Computed values

| Compound | Space group | Method | Result |
|---|---|---|---|
| Co$_{3}$Se$_{2}$Te$_{2}$ | C2/m | DFT-r2SCAN | Co 3d PDOS per atom integrated over occupied states 7.8; Co 3d-band center vs. E$_{F}$ (occupied states) -1.99 eV; Te 5s PDOS per atom integrated over occupied states 1.8; Te 5s-band center vs. E$_{F}$ (occupied states) -12.03 eV; Te 5p PDOS per atom integrated over occupied states 4.3; Te 5p-band center vs. E$_{F}$ (occupied states) -3.88 eV |
| Ba$_{2}$CaSb$_{2}$ | P2$_{1}$/c | r2SCAN+rVV10 | E_above_hull 14 meV/atom; cohesive energy 3.73 eV per atom; calculated density 4.49 g/cm³; spin-orbit-corrected formation energy per atom -1.278 eV per atom |
| Rh4GaSb | Cmcm | DFT-r2SCAN | bandwidth of hyperbolic dispersion 0.00 eV; average imaginary part of the interband relative permittivity (800–2500 nm) 45 |
| Pd$_{2}$SnTe | P$\bar{6}$m2 | DFT-r2SCAN | density of states at the Fermi level 0.34 per eV per atom |